Computed values

Formula  Space group  Theory  Remark  Result  observed
tetragonal AlGaP2  P-4m2  GFN1-xTB (tight binding)  -  isotropic shear modulus μ (Hill approximation) 37.49 GPa; aggregate Young's modulus Y (VRH) 95.30 GPa; highest Γ-point phonon frequency of the simulation cell 368.5 cm^-1; mixing energy relative to GaP and AlP in the F-43m structure -46.38 meV/atom; Poisson's ratio (Voigt–Reuss–Hill average) 0.271; polycrystalline longitudinal sound velocity 6.302 km/s  -
orthorhombic Y2Sc4InGaN8  Fmm2  PET-OMat-S (machine-learned potential)  -  isotropic shear modulus μ (Hill approximation) 95.05 GPa; aggregate Young's modulus Y (VRH) 237.4 GPa; highest Γ-point phonon frequency of the simulation cell 605.3 cm^-1; mixing energy relative to YSc2InN4 and YSc2GaN4 in the Pmm2 structure -2.868 meV/atom; Poisson's ratio (Voigt–Reuss–Hill average) 0.249; polycrystalline longitudinal sound velocity 7.224 km/s  -
orthorhombic Ti2Mo2CN  Imm2  PET-OMat-S (machine-learned potential)  -  isotropic shear modulus μ (Hill approximation) 67.94 GPa; aggregate Young's modulus Y (VRH) 181.5 GPa  -
triclinic Y2InGaAl2N6  P1  SevenNet-0 (machine-learned potential)  -  isotropic shear modulus μ (Hill approximation) 55.35 GPa; aggregate Young's modulus Y (VRH) 147.0 GPa; highest Γ-point phonon frequency of the simulation cell 665.4 cm^-1; mixing energy relative to YGaAlN3 and YInAlN3 in the Cm structure 0.970 meV/atom; Poisson's ratio (Voigt–Reuss–Hill average) 0.328; polycrystalline longitudinal sound velocity 6.583 km/s  -
monoclinic Fe3Pt6Ni2Ag  C2/m  EAM (force field)  -  isotropic shear modulus μ (Hill approximation) 60.04 GPa; aggregate Young's modulus Y (VRH) 165.0 GPa; highest Γ-point phonon frequency of the simulation cell 241.3 cm^-1; mixing energy relative to FePt2Ni and FePt2Ag in the P4/mmm structure 13.98 meV/atom; Poisson's ratio (Voigt–Reuss–Hill average) 0.374; polycrystalline longitudinal sound velocity 4.272 km/s  -
cubic Ir4AlGa3  Im-3m  PBEsol  -  isotropic shear modulus μ (Hill approximation) 64.01 GPa; aggregate Young's modulus Y (VRH) 176.8 GPa; highest Γ-point phonon frequency of the simulation cell 298.6 cm^-1; mixing energy relative to IrGa and IrAl in the Pm-3m structure 8.800 meV/atom; Poisson's ratio (Voigt–Reuss–Hill average) 0.381; polycrystalline longitudinal sound velocity 4.670 km/s  -
hexagonal VW2Ta3C6  P-6  PET-OMAD-S (machine-learned potential)  -  isotropic shear modulus μ (Hill approximation) 137.5 GPa; aggregate Young's modulus Y (VRH) 353.8 GPa; elastic stiffness c11 418.3 GPa; elastic stiffness c12 219.7 GPa; elastic stiffness c13 143.2 GPa; elastic stiffness c33 659.3 GPa  -
BaSrZrTiO6  Pm  rigid-ion Morse (force field)  doubtful  isotropic shear modulus μ (Hill approximation) 95.38 GPa; aggregate Young's modulus Y (VRH) 241.5 GPa; highest Γ-point phonon frequency of the simulation cell 900.9 cm^-1; Poisson's ratio (Voigt–Reuss–Hill average) 0.266; polycrystalline longitudinal sound velocity 7.269 km/s; transverse wave speed c_T in a polycrystalline solid 4.104 km/s  -
Hf2TiC3  P-3m1  PET-OMat-S (machine-learned potential)  -  isotropic shear modulus μ (Hill approximation) 163.6 GPa; aggregate Young's modulus Y (VRH) 397.3 GPa; elastic stiffness c11 448.7 GPa; elastic stiffness c12 123.6 GPa; elastic stiffness c13 127.4 GPa; elastic stiffness c33 433.4 GPa  -
HgZn4Se3Te2  R3m  Stillinger-Weber (force field)  -  isotropic shear modulus μ (Hill approximation) 25.36 GPa; aggregate Young's modulus Y (VRH) 67.63 GPa; elastic stiffness c11 114.9 GPa; elastic stiffness c12 55.66 GPa; elastic stiffness c13 44.56 GPa; elastic stiffness c33 94.31 GPa  -
cubic Zn3CdO4  Pm-3m  PBE  -  isotropic shear modulus μ (Hill approximation) 53.33 GPa; aggregate Young's modulus Y (VRH) 143.2 GPa; highest Γ-point phonon frequency of the simulation cell 499.0 cm^-1; Poisson's ratio (Voigt–Reuss–Hill average) 0.342; polycrystalline longitudinal sound velocity 5.667 km/s; transverse wave speed c_T in a polycrystalline solid 2.774 km/s  -
orthorhombic NbMoSe4  Pmmn  PBE+D3(BJ)  -  isotropic shear modulus μ (Hill approximation) 33.34 GPa; aggregate Young's modulus Y (VRH) 83.37 GPa  -
aluminum antimonide  -  RPBE+D3  -  isotropic shear modulus μ (Hill approximation) 29.91 GPa; aggregate Young's modulus Y (VRH) 75.48 GPa; elastic stiffness c11 79.96 GPa; elastic stiffness c12 39.19 GPa; elastic stiffness c44 38.68 GPa; Poisson's ratio (Voigt–Reuss–Hill average) 0.262  shear modulus = 31.1 GPa (zincblende, isotropic polycrystal average), Young's modulus = 79.4 GPa (zincblende, isotropic polycrystal average), C11 = 89.4 GPa (ZnS type, single crystal, adiabatic), C12 = 43.41 GPa (single crystal, 298 K), C44 = 41.55 GPa (sphalerite, 300 K, ultrasonic wave propagation), Poisson's ratio = 0.33 (zincblende)
rhombohedral Zn3CdTeSe3  R3m  PET-OMAD-S (machine-learned potential)  -  isotropic shear modulus μ (Hill approximation) 23.32 GPa; aggregate Young's modulus Y (VRH) 61.38 GPa; highest Γ-point phonon frequency of the simulation cell 201.8 cm^-1; mixing energy relative to Zn3CdTe4 and Zn3CdSe4 in the P-43m structure 15.29 meV/atom; Poisson's ratio (Voigt–Reuss–Hill average) 0.316; polycrystalline longitudinal sound velocity 3.950 km/s  -
cubic Nb3Au  Pm-3n  PET-OMAD-S (machine-learned potential)  -  isotropic shear modulus μ (Hill approximation) 55.17 GPa; aggregate Young's modulus Y (VRH) 150.0 GPa; elastic stiffness c11 306.8 GPa; elastic stiffness c12 114.0 GPa; elastic stiffness c44 37.30 GPa; Poisson's ratio (Voigt–Reuss–Hill average) 0.360  -
rhombohedral InAl3AsSb3  R3m  PET-OMat-S+D3(BJ) (machine-learned potential)  -  isotropic shear modulus μ (Hill approximation) 25.44 GPa; aggregate Young's modulus Y (VRH) 65.64 GPa; elastic stiffness c11 88.79 GPa; elastic stiffness c12 34.13 GPa; elastic stiffness c13 30.53 GPa; elastic stiffness c33 101.9 GPa  -